| Compound | Case | Method | Remark | Quadrupole coupling C_Q of ¹⁷O [MHz] |
|---|---|---|---|---|
| low-density amorphous InGaZnO4 (5.24 g/cm³) | O atom (bonded to 2 In and 2 Zn; 2.63 Å from the defect) at interstitial H (charge +1; as a hydroxyl; nearest metals Zn at 2.4 Å, Zn at 2.4 Å, In at 2.7 Å, In at 2.7 Å and In at 2.7 Å) | LAK on r2SCAN geometries | such values missed their lab check; a learned potential made the glass | -1.19 |